A (001)-oriented surface of Fe$_4$ScSi$_2$ (P4$_2$/mnm, No. 136) (slab thickness = 5.6 Å) was studied in HISS, where its magnetization M equals 1.64 μB per atom.
Within HSE12s, the (10-11) surface of hexagonal FeGe (P6/mmm) (4.8 Å film) is found to have a magnetization M of 1.39 μB per atom.
neptunium diarsenide (P4/nmm, No. 129) was studied in HSE12s, where its magnetization M equals 1.02 μB per atom.
Within DFT-LDA, the (100) surface of ScCoFeGe2 (I-4m2) (5.8 Å film) is found to have a magnetization M of 0.27 μB per atom.